[rev-vdW-DF2] reaction chain-C6* → CCCCC* + C* on Al/Co-terminated CoAl(110), chain-C6: a chain of bare carbon atoms: C–C distance at the transition state (breaking bond) = 2.06 angstrom, imaginary frequency of the transition state (magnitude, rigid slab) = 269 cm-1, transition-state net Bader charge of the adsorbate = -3.40 e, zero-point energy correction to the forward activation energy = -0.04 eV
[r²SCAN+rVV10] free-standing (101) slab of tetragonal (P42/nmc) ZrO₂ with 5 cation layers, bare slab, lateral cell dimensions optimized, areas based on the original cut, indices in the 3.6 × 3.6 × 5.2 Å basis (remark: not checked against measurements): interlayer spacing between cation layers 1 and 2 (numbered from the surface, averaged over both faces) = 3.006 angstrom, interlayer spacing between cation layers 2 and 3 (numbered from the surface, averaged over both faces) = 3.069 angstrom
[DFT (r2SCAN)] a-InGaZnO₄, O atom (neighbours Zn at 1.91 Å (which has 4 O), Zn at 1.96 Å (5 O), Zn at 1.99 Å (5 O), Zn at 2.07 Å (4 O)), defect-free quenched configuration #6 (remark: not checked against measurements; a learned potential made the glass): initial-state O 1s core-level shift (CLS) from the mean O binding energy in the defect-free film = 0.11 eV
[r²SCAN+rVV10] GaF₃(011̄2) at its fivefold site, top Ga atom (originally bonded to 5 F) carrying 1 py (py = pyridine), surface area of 2.01 nm² per cell: Bader charge on Ga = 2.17 e, total ligand charge by Bader partitioning = 0.23 e, outward movement of the Ga atom = 0.33 angstrom, shortest Ga–surface bond length = 1.89 angstrom, number of bonds anchoring the gallium atom to the surface that remain = 5
[ωB97M-V/SMD//B3LYP-D4] H₃O⁺-assisted cleavage of the Si–N bond of Si(NH₂)₃-N(SiH₃)₂ (a Si3N4 model cluster) by H₃PO₄ in water, 3 extra explicit H2O, [preassociated etchant] = 1 M, associative mechanism (remark: this method missed its lab check): Gibbs free energy change from the separated reactants to the fourth intermediate (an adduct) at 25 °C = -142.3 kJ mol⁻¹, free energy at 25 °C of the 5th transition state, with 3 H transfers, taking the separated reactants as zero = -83.9 kJ mol⁻¹, ΔG for forming the fifth intermediate, an adduct, from the separate reactants at 25 °C = -115.3 kJ mol⁻¹, relative free energy of TS6 (Si-N scission, 25 °C, isolated reactants = 0) = -94.3 kJ mol⁻¹, Gibbs free energy of the product complex relative to the separated reactants at 25 °C = -117.3 kJ mol⁻¹
[HSE06 on r²SCAN geometries] cubic SiC (3C, F-43m) doped with 7.6×10²⁰ cm⁻³ N (1.56% of the C sites), periodically doped with neutral impurities, r2SCAN cell parameters from before doping, excluding SOC (remark: not checked against measurements): rms electron–impurity matrix element times supercell volume at momentum transfer 1.44 Å⁻¹, 0.00 eV from the band edge = 54 eV Å³
[rev-vdW-DF2] SiBr₂CH₃* → SiBrCH₃* + Br* on Si-terminated HfSi(210) (b < c < a) (remark: not checked against measurements): reaction energy for separately adsorbed reactants and products = -0.18 eV
[HSE06 ΔSCF on r²SCAN geometries] Si2N2O (Cmc21), O on N's site next to O on N's site, charge -2, atom: Si with 1 O at 1.67 Å and 2 N at 1.78 to 1.82 Å, 1.7 Å from the defect (remark: such values missed their lab check; the frozen core may make Si's shifts 10 to 20% too large): Si 2p core-electron binding energy shift (ΔCEBE) relative to the pristine lattice = -2.97 eV
[ωB97M-V/C-PCM//B3LYP-D4] aqueous cleavage of the Si-N bond of SiH(NH2)2-NHSiH3 (a cluster model of hydrogen-rich nitride or polysilazane) by F⁻, associative pathway, 3 additional explicit waters, etchant concentration 1 mol/L (remark: this method missed its lab check): Gibbs free energy of the product complex relative to the separated reactants at 25 °C = 9.2 kJ mol⁻¹
[r²SCAN ΔSCF on r²SCAN+rVV10 geometries] CH₃-functionalized a-SiO₂ with 4.1 Si-CH₃ sites per nm², C atom (bonded to 2 H, C and Al; one of 3 alike) of intact adsorbed AlEt3, surface coverage 0.69 nm⁻² (remark: not checked against measurements; one small patch, and a learned potential made the glass; at best metastable, as a reacted form is lower): binding-energy shift ΔEB of the C 1s level relative to C with 2 H, C and Al as neighbors in gaseous Et3Al = -1.73 eV, initial-state part of the C 1s shift (relative to C bonded to 2 H, C and Al in gaseous AlEt3) = -1.00 eV, final-state (screening) part of the C 1s shift (relative to C bonded to 2 H, C and Al in gaseous AlEt3) = -0.73 eV
[scalar-relativistic ωB97M-V] single gas-phase pair of neutral Rb and Te atoms, classical trajectories on the repulsive branch of the lowest potential curve found, at the stated c.m. energy (remark: not checked against measurements): transport cross section at 100 eV = 5.65 Å², transport cross section at 300 eV = 3.43 Å², transport cross section at 1000 eV = 1.86 Å², transport cross section at 3000 eV = 0.973 Å²
[DD-RSH-CAM] rhombohedral YOF, C incorporated on the F sublattice (remark: the host's gap may be too wide): E(2-/3-) - E_VBM = 6.28 eV, E_CBM - E(2-/3-) = 2.25 eV
[LAK on r²SCAN geometries] amorphous mixed oxide of indium, gallium and zinc in the atomic proportions 2:1:2, O atom (bonded to 1 In, 1 Ga and 2 Zn; 3.64 Å from the defect) at interstitial H (charge +1; as a hydroxyl; nearest metals Ga at 2.3 Å, Zn at 2.4 Å, Ga at 2.5 Å, Ga at 2.9 Å and In at 3.3 Å) (remark: such values missed their lab check; a learned potential made the glass; includes a lasting rearrangement of the glass): NQCC C_Q for ¹⁷O = -1.48 MHz
[HSE06-D3(BJ)//r²SCAN+rVV10 with a CCSD(T) cluster correction] otherwise H-covered Si(001)-2×1, reaction SnH2* → Sn* + H2(g) (elimination from an adsorbed fragment; the group's H leaves with one of its own H atoms) bridging neighbouring atoms of two dimers in one row (Si and Si), 2.36 nm² cell (remark: not checked against measurements): energy of the separated products relative to the initial state = 0.15 eV, reaction energy (to the adsorbed products, before desorption) = 0.48 eV
[r²SCAN+rVV10] aluminum–yttrium co-doped tetragonal Hf₀.₅Zr₀.₅O₂ (P42/nmc), on 6.25% and 6.25% of cation sites respectively, with 3.12% of O sites vacant as compensation, fully relaxed, single Hf₁₄Zr₁₄Al₂Y₂O₆₂ SQS (remark: the tetragonal cell is distorted, and is tetragonal only on average): average Bader charge per Al atom = 2.58 e, average Bader charge per Hf atom = 2.73 e, average Bader charge per Zr atom = 2.69 e, average Bader charge per Y atom = 2.26 e, average Bader charge per O atom = -1.38 e
[RPBE + transition-state theory with r²SCAN vibrations] Ca-site vacancy at the Ca/Si-terminated surface of the CrB-type CaSi(001) slab, surface reconstruction not considered (remark: the same calculation in r2SCAN missed its lab check on pure metals' adatoms; its lowest form is Si vacancy plus Si on Ca's site; a lower path may exist; may not be converged with the cell's size; this ideal face wouldn't be stable in equilibrium): common logarithm of the surface mass-transport product δD (cm³/s) across [100] in stoichiometric material at 100 °C = -50.1, common logarithm of the surface mass-transport product δD (cm³/s) across [100] in stoichiometric material at 300 °C = -35.6, common logarithm of the surface mass-transport product δD (cm³/s) across [100] in stoichiometric material at 400 °C = -31.6
[DD-PBE0] N on O's site in amorphous Ga-Zn oxide (Ga:Zn = 1:5) (remark: a learned potential made the glass; not checked against measurements, and a related check on crystals missed; a single hole may be bound too weakly): standard deviation over sites of the effective correlation energy U = 0.55 eV
[LC-ωPBE-D3(BJ)/SMD//B3LYP-D4] H₃PO₄-mediated Ge–O bond scission in the GeO₂ model cluster Ge(OH)₃-OGe(OH)₃ in water, associative pathway, 3 additional explicit waters, etchant concentration 1 mol/L (remark: this method missed its lab check; the change with temperature is unreliable): log10 k (Eyring, per bond, k in s⁻¹, 80 °C, 1 M etchant) = 5.1, log10 k (Eyring, per bond, k in s⁻¹, 160 °C, 1 M etchant) = 4.1
[harmonic transition-state theory on rev-vdW-DF2] dissociation of CHC* into CH* and C* on Ni-terminated δ-Ni₂Si(100) (lattice parameters b < a < c) (remark: this method missed its lab check on barriers): log10(k1/s⁻¹), forward step, T = 200 °C = -6.7, log10(k1/s⁻¹), forward step, T = 300 °C = -3.3, log10(k1/s⁻¹), forward step, T = 400 °C = -1.0, log₁₀(k_−1/s⁻¹), reverse step, per site with θ = 1 for each reacting adsorbate, T = 300 °C = 4.5
[HSE06 on r²SCAN geometries] amorphous mixed oxide of indium, gallium and zinc in the atomic proportions 1:3:6, Zn atom (bonded to 4 O; 2.18 Å from the defect) at an O vacancy holding one H (charge +1; as H on metal; the missing O was bonded to 2 In, 1 Ga and 1 Zn; nearest metals In at 1.8 Å, Zn at 2.2 Å, Ga at 2.2 Å, In at 2.5 Å and Zn at 3.4 Å) (remark: such values missed their lab check; a learned potential made the glass; includes a lasting rearrangement of the glass): QCC C_Q for Zn-67 = 25.5 MHz
[r²SCAN+rVV10//rev-vdW-DF2] Al(CH3CH(CH2)CH3)2 adsorbed on Al-terminated θ-CuAl2(001) (remark: the same calculation in rev-vdW-DF2 missed its lab check): E_form (ref. Al(s), CH₄(g), H₂(g)) = 5.01 eV
[r²SCAN-D4//ωB97X-D3(BJ)] gas-phase dissociative electron attachment e⁻ + AlMe2(dmp) → AlMe2 + dmp⁻, dmp: 3-dimethylaminopropyl (remark: not checked against measurements): thermochemical threshold at 0 K = 4.20 eV
[HISS] oxygen vacancy in amorphous indium–zinc oxide (In:Zn atomic ratio 1:2), mean over sites, EF = E_CBM, vs. ½O₂ (remark: a learned potential made the glass; not checked against measurements; some of its traps are shallow in r2SCAN, and may ionise in a larger cell): E_form, charge state 0 = 3.58 eV
[RPBE ΔSCF on r²SCAN+rVV10 geometries] adsorbate-free W (110) facet, C atom (in C8H23HfN4; bonded to 3 H and N; one of 7 alike) of reacted Hf(NMe2)4 (split into C8H23HfN4 (on W) and H (on W)), surface coverage 0.88 nm⁻² (remark: its lab check passed, but had no case like this; other products may be lower): C 1s XPS peak position on a Fermi-referenced binding-energy scale calibrated with one measured line = 285.53 eV
[PBEsol on r²SCAN+rVV10 geometries] Ruddlesden-Popper Ca2ZrO4, stress-free, space group Pbca, the ideal Ruddlesden-Popper cell's axes a ≤ b (remark: this method missed its lab check): ε∞,aa = 4.21, b-axis optical permittivity = 4.21, ε∞ along c = 4.10
[DFT-PBEsol] cubic Pt (Fm3̄m), H atom adsorption on the (111) surface, (557) vicinal, no reconstruction, ⟨110⟩/{100} steps, terrace width 13.6 Å, H at step sites 8.3 Å apart along the edge, coordination: 2 Pt_edge (remark: converged only to about 0.04 eV): work-function shift Δφ with respect to the clean surface = 0.03 eV
[rev-vdW-DF2//r²SCAN+rVV10] tricarbonyl(2,3-dimethylbutadiene)ruthenium adsorbed on hydroxylated anatase TiO2(001), with 4.7 terminal OH per nm², adsorbed without dissociation, 0.78/nm² (remark: not checked against measurements; the real surface's reconstruction is left out): E_ads (negative for stable adsorption) = -0.62 eV
[DD-RSH-CAM] beta-Ga₂O₃, Sr incorporated on the Ga sublattice, 4i Wyckoff site, 6 O neighbours, mean distance 2.00 Å (remark: a lower state may be missing; a further charge may be stable; this method missed its lab check): lowest stable charge state = -1 e
[PBEsol ΔSCF on r²SCAN+rVV10 geometries] F/a-Al₂O₃ at 7.2 F atoms nm⁻², N atom (bonded to 3 Si, and to Al of the surface) of intact adsorbed trisilylamine, surface coverage 0.90 nm⁻² (remark: not checked against measurements; one small patch, and a learned potential made the glass; the surface is metastable, as it has a lower form): N 1s chemical shift referenced to the nitrogen atom bonded to 3 Si in the free SiH₃(NSi₂H₆) molecule = 1.32 eV
[PBEsol ΔSCF on r²SCAN+rVV10 geometries] Mo(110)-(2×1) with 0.5 ML of O in threefold hollow sites, surface Mo atom (bonded to 2 O and 10 Mo, and to O and C of the adsorbate; 1.0 Å below the adsorbate-free surface's top heavy atom) beside intact adsorbed Mo(CO)6, surface coverage 0.89 nm⁻² (remark: its lab check passed, but had no case like this; at best metastable, as a reacted form is lower): Mo 3d5/2 XPS peak position on a Fermi-referenced binding-energy scale calibrated with one measured line = 228.35 eV, Mo 3d5/2 binding energy shift relative to the substrate peak = 0.45 eV
[r²SCAN with HSE06 band edges] cubic BN (F4̄3m), interstitial Mo atom (remark: a lower state may be missing; less sure for a partly filled d or f shell; an unsure finite-size correction; the host's gap may be too narrow): E(3+/2+) - E_VBM = 1.66 eV, E_CBM - E(3+/2+) = 4.13 eV
[ωB97M-V//ωB97X-D3(BJ)] silyl-transfer reaction SiH₃N(CH₃)₂ + SiH₄ → CH₃N(CH₃)SiH₂SiH₃ + H₂ in the gas phase (remark: not checked against measurements): reaction enthalpy ΔHr (298 K) = 21.6 kJ mol⁻¹, ΔG of reaction at 100 °C and 1 bar = 26.9 kJ mol⁻¹, ΔG of reaction at 200 °C and 1 bar = 28.3 kJ mol⁻¹, ΔG of reaction at 300 °C and 1 bar = 29.2 kJ mol⁻¹, ΔG of reaction at 400 °C and 1 bar = 30.0 kJ mol⁻¹